Simulation summary

[r2SCAN+rVV10] Al2ZnS4 (space group P21/m), (0 0 1) surface: ionisation energy = 6.96 eV
[r2SCAN+rVV10] GeOF2 (space group P21/c), (1 0 0) surface: ionisation energy = 10.51 eV
[r2SCAN+rVV10] MgSc2Po2Te2 (space group R-3m), (0001) surface: ionisation energy = 5.68 eV
[r2SCAN+rVV10] BeRaSe2 (space group C2/c), (0 1 0) surface: ionisation energy = 3.99 eV